| formula | space group | system | method | remark | result |
|---|---|---|---|---|---|
| GaN | P63mc | ordered alloy with Sc on 1 of 6 Ga sites, wurtzite structure, neutral Ga5ScN6 cell of symmetry P31m | RPBE | - | mean lattice parameter ⟨a⟩ (host-cell basis) 3.300 Å; c_avg (host-cell basis) 5.305 Å |
| the gas-phase dissociative ionization e⁻ + Si(NMe2)3(OMe) → Si(NMe2)3⁺ + OCH3 + 2 e⁻ | - | - | r²SCAN-D4//ωB97X-D3(BJ) | not checked against measurements | thermochemical threshold Eth(0 K) 9.81 eV |